DFT-r2SCAN predicts that a defect pair of a substitutional carbon impurity at the silicon site and a substitutional hafnium impurity at the silicon site in alpha-quartz silica (P3_221) (charge 0) has a Bader charge of Si (one atom 4.7 Å from the defect's centre) of 3.22 e.

r2SCAN on r2SCAN+rVV10 geometries gives a surface Si atom (bonded to 3 Si, and to O of the adsorbate; 0.3 Å below the adsorbate-free surface's top heavy atom) beside the adsorbed product of the step MoO2Cl2 → MoO2Cl* + Cl* on bare Si(100), with buckled dimers (p(2×2)) (coverage 0.85 per nm²) (remark: the product may have lower forms; less sure, as electrons probably drifted into a level that the hole pulls down) a Bader charge of Si (with the core hole, counting its charge) of -0.24 e.